Computed values

According to r2SCAN+rVV10+SOC, Sb substituting for Te (site 1 of 3) in W3MoS5Te3 (P3m1) (1 in 9) has a substitution energy of 0.76 eV. At the r2SCAN+SOC level, the Li(Ag) defect in rhombohedral PtAgCu₅Al intermetallic (R3m) (on 1 of 4 sublattice sites) (remark: doubtful: it includes the strain energy of another functional's geometry) shows a substitution energy of -0.84 eV. At the TM level, Mn substituting for Ta in TaS2 (R-3m) (1 in 8) (remark: doubtful: it includes the strain energy of another functional's geometry) shows a substitution energy of 1.71 eV. At the HSE level, the In(Si) defect in orthorhombic titanium palladium silicide TiPdSi (Pnma) (on 1 of 8 sublattice sites) (remark: doubtful: it includes the strain energy of another functional's geometry) shows a substitution energy of 2.44 eV. According to HSE, Au substituting for Ir in HfIrCu4 (F-43m) (1 in 4) has a substitution energy of -0.33 eV. At the HSE level, the As(Ge) defect (site 1 of 3) in rhombohedral ordered Sn₀.₁₂₅Ge₀.₈₇₅ (R3) (on 1 of 28 sublattice sites) shows a substitution energy of 0.02 eV. At the r2SCAN+rVV10 level, the Fe(W) defect in rhombohedral tungsten titanium vanadium carbide WTi₂VC₄ (R-3m) (on 1 of 4 sublattice sites) shows a substitution energy of 1.69 eV. According to GGA-PBEsol, the Si(N) defect in rhombohedral KNCO (R3m) (on 1 of 16 sublattice sites) has a substitution energy of 4.43 eV. According to HSE, the Si(In) defect (next to 4 P) in orthorhombic In₄NP₃ (Amm2) (on 1 of 16 sublattice sites) (remark: doubtful: it includes the strain energy of another functional's geometry) has a substitution energy of -0.72 eV. At the PET-OMAD-S+D3(BJ) (machine-learned potential) level, the In(Si) defect in monoclinic Bi₂Si₂O₇ (C2/m) (on 1 of 6 sublattice sites) shows a substitution energy of 6.05 eV. According to HSE, the In(Sn) defect in tetragonal SnSi₂As₄ (P-42m) (on 1 of 4 sublattice sites) (remark: doubtful: it includes the strain energy of another functional's geometry) has a substitution energy of 0.18 eV. According to r2SCAN+D4, the Br(Cl) defect (6-fold site) in tetragonal ordered Cs₀.₅Li₀.₅Cl (P4/nmm) (on 1 of 16 sublattice sites) has a substitution energy of 0.39 eV. At the PET-OMat-S (machine-learned potential) level, the P(Se) defect (site 2 of 3) in triclinic Ga₈TeSe₃S₄ (P1) (on 1 of 6 sublattice sites) (remark: doubtful: it includes the strain energy of another functional's geometry) shows a substitution energy of 1.39 eV. According to HSE, F substituting for C in Nb3Al2C (P4132) (1 in 4) has a substitution energy of -0.09 eV. At the rev-vdW-DF2 level, Nb substituting for Ta in TaWGe (P31m) (1 in 9) (remark: doubtful: it includes the strain energy of another functional's geometry) shows a substitution energy of -0.13 eV. At the GGA-PBEsol level, the W(Zr) defect in rhombohedral yttrium zirconium oxide Y₃ZrO (R-3m) (on 1 of 7 sublattice sites) shows a substitution energy of 1.36 eV. According to PET-OMat-S (machine-learned potential), the Hf(Lu) defect in M-type LuTaO₄ (on 1 of 4 sublattice sites) has a substitution energy of 1.58 eV. According to HSE, the Au(Zn) defect in tetragonal V₂Ir₃Zn intermetallic (P4/mmm) (on 1 of 4 sublattice sites) has a substitution energy of 1.35 eV. At the PET-OMat-S (machine-learned potential) level, the Be(Pd) defect (site 2 of 2) in D022 TaPd₃ (on 1 of 27 sublattice sites) shows a substitution energy of 0.97 eV. According to MACE-MPA-0 (machine-learned potential), the Br(Cl) defect in cubic magnesium indium chloride MgInCl₃ (Pm-3m) (on 1 of 24 sublattice sites) (remark: doubtful: the cell's symmetry or starting geometry may have kept it from a lower structure) has a substitution energy of 0.51 eV. According to r²SCAN, Na substituting for Ni in L12 Ni3Fe (Pm-3m) (1 in 24) has a substitution energy of 2.90 eV. According to vdW-DF3-opt2, the Si(Ga) defect (site 2 of 4) in trigonal Ga₄Al₂P₃Sb₃ (P3m1) (on 1 of 12 sublattice sites) (remark: doubtful: it includes the strain energy of another functional's geometry) has a substitution energy of 0.88 eV. According to HSE, the Sb(P) defect in triclinic ZnFePO₅ (P-1) (on 1 of 4 sublattice sites) has a substitution energy of 5.20 eV. At the BEEF-vdW level, the As(P) defect (next to 1 Si) in triclinic ZrSiP₂ (P1) (on 1 of 14 sublattice sites) (remark: doubtful: it includes the strain energy of another functional's geometry) shows a substitution energy of 0.50 eV.